DFT results

Formula; Case; Theory; Band composition (share of the assigned motion) [%]
α-cristobalite SiO2(101) with 4.9 single silanols per nm²; band of the bend of OH bonded to Si (2 modes per cell) at the reacting site before the step O-HfI3* + NH3 → O-HfI2(NH2)* + HI (earlier: HfI4 binds at O-H and loses I as HI), 1.6 nm² cell; r2SCAN+rVV10; 72